DFT results

Formula, Space group, System, Method, Remark, (+/-) defect level above the top of the valence band [eV], (+/-) defect level below the bottom of the conduction band [eV]
CdCsAsSe₃, "P2₁/c, no. 14", Cd_Cs center, HSE06, further charges may be stable, 1.77, 1.06